Calculated properties

## aqueous [NbO(C5H7O2)(OH)2(H2O)], distorted octahedral, singlet, ligand bound by 2 carbonyl O; ligand, in any protonation state: acetylacetonate
B3LYP-D4/C-PCM with no outer waters results
shortest bond length from Nb to the ligand's carbonyl O: 2.109 Å
longest bond length from Nb to the ligand's carbonyl O: 2.114 Å
Nb–oxo bond length: 1.735 Å
Nb–OH bond length: 1.953 Å
Nb–O(water) bond distance: 2.462 Å